Simulation summary

SCAN gives a 2D sheet of Mo3Te5Se (remark: doubtful) a valence band maximum below the vacuum level of 5.2 eV.
DFT-PBEsol gives a (100)-oriented MoReNi4 surface [#12] (3.8 Å thick film) a density of states within about 0.2 eV of the Fermi energy of 2.171 states/eV per atom.
MACE-MPA-0 (machine-learned potential) predicts that Al2GeSiO7 [#8] has a formation energy per atom of -2.7 eV atom⁻¹.
SevenNet-0 (machine-learned potential) predicts that neutral Ti_Zr (site 1 of 3) in HfZr3Ti2N6 [#8] (36-atom supercell, referenced to the pure elements) has a defect formation enthalpy ΔHf of -0.1 eV.
PBE+D3(BJ) gives BiSbTe3 [#10] a Hill-averaged shear modulus GH of 24.02 GPa and a VRH-averaged elastic modulus E of 59.45 GPa.
DFT-PBE predicts that a sheet of BiScSTe2 (remark: doubtful) has an EA of 4.9 eV.
MACE-MPA-0 (machine-learned potential) gives Sc_Hf in ordered Hf0.5Zr0.5O2 [#115] (substitution level 1/4) a ΔE_sub of 2.3 eV.
DFT-r2SCAN predicts that a (100)-oriented o-hafnium(IV) oxide surface [#29] (7.8 Å thick film) has a calculated bandgap of 4.6 eV. In the lab, bulk HfO2 (amorphous) shows a band gap of 5.7 eV (electron energy loss spectroscopy).
DFT-PBEsol gives a (100) film of InGaO3 (about 13 Å thick (on the ordered crystal's own axes), with Gd for the outermost In) an EA of 4.2 eV.
HSE06+D4 gives a (110)-oriented SrCaSbI surface [#123] (16.5 Å thick film) a calculated bandgap of 0.8 eV.
rev-vdW-DF2 predicts that SnPtTe4 [#10] has a density of states within about 0.4 eV of the Fermi energy of 0.421 states/eV per atom.
DFT-PBEsol predicts that Al2Cu [#164] has a density of states within about 0.4 eV of the Fermi energy of 0.266 states/eV per atom.